First-principles data

At the PET-MAD-S 1.6 (machine-learned potential) level, HfMoO5 (hafnium molybdenum oxide) (space group Pmn2_1) shows a lowest optical phonon at the zone centre (negative if imaginary) of -125.3 cm⁻¹. According to MACE-MPA-0 (machine-learned potential), MgCu2TiO4 (magnesium copper titanium oxide) (space group C2/m) has a lowest optical phonon at the zone centre (negative if imaginary) of 41.70 cm⁻¹. At the MACE-MPA-0 (machine-learned potential) level, La2CdSi (lanthanum cadmium silicide) (space group Amm2) shows a lowest optical phonon at the zone centre (negative if imaginary) of 55.20 cm⁻¹. At the PET-OMAD-S+D3(BJ) (machine-learned potential) level, Hf2SnS6 (hafnium tin sulfide) (space group C2/m) shows a lowest optical phonon at the zone centre (negative if imaginary) of 53.79 cm⁻¹. At the PBE level, Sc5GaN6 (scandium gallium nitride) (space group C2/m) shows a lowest optical phonon at the zone centre (negative if imaginary) of 90.99 cm⁻¹. At the MACE-MPA-0 (machine-learned potential) level, FeCo3 (space group C2/c) shows a lowest optical phonon at the zone centre (negative if imaginary) of 98.57 cm⁻¹. According to PET-OMAD-S (machine-learned potential), Ga3Al2AsSb4 (space group Imm2) has a lowest optical phonon at the zone centre (negative if imaginary) of 45.13 cm⁻¹. According to PBE, YbZrSi2 (ytterbium zirconium silicide) (space group Amm2) has a lowest optical phonon at the zone centre (negative if imaginary) of 125.2 cm⁻¹. At the PBEsol level, YNbO4 (yttrium niobate) (space group P2/c) shows a lowest optical phonon at the zone centre (negative if imaginary) of 143.1 cm⁻¹. According to MACE-MPA-0 (machine-learned potential), Y2Sc3N5 (yttrium scandium nitride) (space group Immm) has a lowest optical phonon at the zone centre (negative if imaginary) of 103.8 cm⁻¹. According to PBEsol, Ga2AlAs2Sb (space group Pmn2_1) has a lowest optical phonon at the zone centre (negative if imaginary) of 44.50 cm⁻¹. According to PET-OMat-S (machine-learned potential), TiMoAl6 (space group C2/m) has a lowest optical phonon at the zone centre (negative if imaginary) of 166.3 cm⁻¹. According to LDA, HfWN2 (hafnium tungsten nitride) (space group P-6m2) has a lowest optical phonon at the zone centre (negative if imaginary) of 134.1 cm⁻¹. At the PBE level, FePd (iron palladium) (space group R-3m) shows a lowest optical phonon at the zone centre (negative if imaginary) of 111.2 cm⁻¹. According to MACE-MPA-0 (machine-learned potential), Cd2Sn3O8 (cadmium tin oxide) (space group C2/m) has a lowest optical phonon at the zone centre (negative if imaginary) of 87.98 cm⁻¹. According to PBEsol, WTiO4 (tungsten titanium oxide) (space group I-4m2) has a lowest optical phonon at the zone centre (negative if imaginary) of 162.2 cm⁻¹.